First-principles data

Measurements on undoped SnSe (Pnma) find a band gap of 0.9 eV (approximate). hybrid DFT (HSE06) predicts that Al substituting for Sn in SnSe in I4/m (1 in 12) has a theoretical largest energy gap near the Fermi level of 1.330 eV and a theoretical energy gap between occupied and unoccupied states of 0.000 eV.

DFT (r2SCAN) gives BaRh4Si4 in I4/m an a-axis length of 8.726 Å and a cell parameter along the c axis of 4.118 Å.

DFT (PBEsol) gives hexagonal Co$_{11}$Ir$_{3}$ in P$\bar{6}$m2, hexagonal an E$_{f}$ of 0.07 eV/atom.

vdW-DF-cx predicts that Al$_{\mathrm{Fe}}^{0}$ (site 2 of 2) in hexagonal AlFe$_{6}$Ge in P$\bar{6}$m2, hexagonal (24-atom cell) has an electronic density of states near the Fermi level (within about 0.4 eV) of 0.823 states/eV per atom, a spin polarization near E$_{F}$ of -31.62 %, a total magnetization of the cell of 35.53 μ_B and a maximum atom-resolved spin moment of 2.211 μ_B.

HISS+SOC predicts that a freestanding sheet of monoclinic ZrHf$_{2}$S$_{4}$Se$_{2}$ in Cm, monoclinic (2 layers) (remark: doubtful) has a m$_{e}$* of 0.43 m_0.

hybrid DFT (HSE06) predicts that tetragonal LiSbO$_{2}$ in P4/nmm, tetragonal has a theoretical density of 4.915 g/cc, an average nearest-neighbor distance ⟨d$_{NN}$⟩ of 2.019 Å and a mean nearest-neighbour (NN) separation for antimony of 1.915 Å.

SOGGA gives orthorhombic SnPb$_{4}$Se$_{2}$Te$_{3}$ in Imm2, orthorhombic (remark: doubtful: it includes the strain energy of another functional's geometry) an E$_{f}$ of -0.37 eV/atom.

hybrid DFT (HSE06) predicts that v$_{\mathrm{Ti}}^{0}$ in orthorhombic TiSc$_{3}$N$_{4}$ in Cmmm, orthorhombic (32-atom cell) has an electronic density of states near the Fermi level (within about 0.4 eV) of 0.001 states/eV per atom.

hybrid DFT (HSE06) gives the (010) surface plane of monoclinic Y$_{6}$BS$_{5}$ in C2/m, monoclinic (11.6 Å film) a work function φ of 2.30 eV.

r2SCAN+rVV10 gives v$_{\mathrm{Sc}}^{0}$ (site 3 of 5) in monoclinic ordered Sc$_{0.875}$Al$_{0.125}$N in P2/m, monoclinic (32-atom cell) (remark: doubtful: the moment doesn't fit the electron count, so bands are partly filled on this k-mesh) a theoretical largest energy gap near the Fermi level of 0.479 eV and a theoretical energy gap between occupied and unoccupied states of 0.000 eV.

AM05 predicts that H$_{\mathrm{i}}^{0}$ in triclinic ordered AlP$_{0.5}$As$_{0.5}$ in P1, triclinic (32-atom cell) (remark: doubtful: the moment doesn't fit the electron count, so bands are partly filled on this k-mesh) has a total magnetization of the cell of 0.721 μ_B and a maximum atom-resolved spin moment of 0.220 μ_B.

hybrid DFT (HSE06) gives the (100) surface plane of orthorhombic Y$_{3}$GeC in Cmcm, orthorhombic (5.5 Å film) (remark: doubtful: it includes the strain energy of another functional's geometry) a surface energy γ of 1.34 J/m².

DFT (r2SCAN) gives a neutral Cd interstitial in CsCdZn3As3 in Pmm2 (32-atom cell, from the pure elements) (remark: doubtful) an E$_{f}$ of 2.53 eV.

DFT (PBEsol) gives v$_{\mathrm{O}}^{0}$ (site 2 of 3) in orthorhombic UBaO$_{4}$ in Pbcm, orthorhombic (24-atom cell) a theoretical largest energy gap near the Fermi level of 1.586 eV and a theoretical energy gap between occupied and unoccupied states of 0.000 eV.

WC predicts that monoclinic NiPd in C2/m, monoclinic has an electronic density of states near the Fermi level (within about 0.2 eV) of 1.510 states/eV per atom, an average v$_{F}$ of 2.380 10⁵ m/s, a spin polarization near E$_{F}$ of -79.69 % and a maximum atom-resolved spin moment of 0.814 μ_B.

SevenNet-l3i5 (machine-learned potential) predicts that rhombohedral CuRuCa$_{2}$O$_{6}$ in R3, rhombohedral has a cell volume per atom of 12.1 Å3/atom.